Calculated properties

Crystal & Symmetry & System & Theory & Remark & Result \\
\hline
hydroxylated wurtzite ZnO(0001) surface with 5.6 OH per nm² in bridge sites & - & surface Zn atom (bonded to 3 O; 1.3 Å below the adsorbate-free surface's top heavy atom) beside reacted AlEt3 (split into C4H10Al (on O) and C2H5 (on Zn)), coverage 0.92 × 10¹⁴ cm⁻² & r2SCAN on r2SCAN+rVV10 geometries & the slab has an unscreened polarization field; other products may be lower & Bader charge of Zn (ground state) 1.24 e; Bader charge of Zn (with the core hole, counting its charge) 1.79 e \\
interstitially incorporated Zn in amorphous Ta₃N₅ & - & defect charge +2, energetically preferred site of each cell, arithmetic mean over cells & DFT-r2SCAN & a learned potential made the glass & Bader charge of Zn 1.21 e; net spin moment 0.0 μB \\
amorphous Ni₅₀Zr₅₀ with one Zr atom replaced by Zn & - & averaged over sites & DFT-r2SCAN & a learned potential made the glass & Bader charge of Zn -0.29 e; Bader volume of Zn 16.0 Å³; magnetic moment of Zn 0 μB; distance from Zn to its nearest atom 2.50 Å \\
zinc-blende ZnS & - & Hᵢ defect, defect charge of -1 & DFT-r2SCAN & - & Bader charge of Zn (mean over 2 atoms 1.8 Å from the defect's centre) 0.95 e; Bader charge of Zn (mean over 2 atoms 2.3 Å from the defect's centre) 0.96 e; Bader charge of S (mean over 6 atoms 2.8 Å from the defect's centre) -0.94 e; Bader charge of Zn (mean over 3 atoms 4.5 Å from the defect's centre) 0.94 e; Bader charge of S (mean over 2 atoms 4.5 Å from the defect's centre) -0.94 e \\
RhAl & Pm-3m & Zn migration by the vacancy mechanism, on Rh's site, paired with a vacancy of Rh & DFT-r2SCAN & - & Bader charge of Zn (at the transition state) -0.64 e; magnetic moment of Zn (at the transition state) 0 μB; relaxation volume (at the transition state) 5.1 Å³; shortest Zn-Al distance (at the transition state) 2.60 Å; shortest Zn-Rh distance (at the transition state) 2.90 Å \\